Computed values

DFT-HSE06 gives Pb₄ZnS₅ (lead zinc sulfide) (space group R3̄m, No. 166) an E_f of -0.5 eV/atom.
DFT-r2SCAN predicts that ordered Cs₂Rb₀.₅K₀.₅Bi (space group P6̄2m, No. 189) has an E_f of -0.5 eV/atom.
mBEEF gives LiAgCrO4 (space group I-4) an E_f of -1.7 eV/atom.
DFT-HSE06 predicts that the Ba-Bi compound BaBi₂ (space group Fd3̄m, No. 227) has an E_f of -0.7 eV/atom.
DFT-HSE06 predicts that the Sc-Ag-Hg-Al compound Sc₄Ag₂HgAl (space group R3̄m, No. 166) has an E_f of -0.4 eV/atom.
PET-MAD-S 1.6 (machine-learned potential) gives Pb₃SnS₄ (lead tin sulfide) (space group Pm3̄m, No. 221) an E_f of -0.6 eV/atom.
PET-OMAD-S (machine-learned potential) gives the Zr-Pd-Sn compound ZrPdSn (space group Pnma, No. 62) an E_f of -0.8 eV/atom.
DFT-HSE06 gives CdInNaS₄Zn (space group P1, No. 1) (ordering with P1 symmetry, 60% of pairs unlike) (remark: doubtful: this method may have relaxed the cell to another structure than the given one) an E_f of -0.8 eV/atom.
DFT-r2SCAN gives Se₂Te₄V₃ (space group P3m1, No. 156) (moments aligned ferromagnetically) (remark: doubtful: it includes the strain energy of another functional's geometry) an E_f of -0.5 eV/atom.
r2SCAN+D3(BJ) predicts that C₈H₄N₂ (space group P2₁/c, No. 14) has an E_f of 0.1 eV/atom.
optB88-vdW gives the V-Zn compound V₃Zn (space group Pm3̄m, No. 221) (moments aligned ferromagnetically) (remark: doubtful: it includes the strain energy of another functional's geometry) an E_f of 0.1 eV/atom.
DFT-r2SCAN predicts that ordered In₀.₇₅Ga₀.₂₅P₀.₇₅As₀.₂₅ (space group Cm, No. 8) has an E_f of -0.4 eV/atom.
MACE-MPA-0 (machine-learned potential) gives ordered Ca₂AsCl₀.₅I₀.₅ (space group R3̄m, No. 166) (ordering with R3̄m symmetry, 20% of pairs unlike) an E_f of -1.4 eV/atom.
DFT (LDA) gives HfVNi₄Si₄ (hafnium vanadium nickel silicide) (space group Cmmm, No. 65) (remark: doubtful: it includes the strain energy of another functional's geometry) an E_f of -0.6 eV/atom.
DFT-PBEsol predicts that Hg₂Pb₃Se₂Te₃ (space group Immm, No. 71) has an E_f of -0.2 eV/atom.
PET-OMat-S (machine-learned potential) gives the Ni-Au compound Ni₄Au₃ (space group I4/mmm, No. 139) an E_f of 0.1 eV/atom.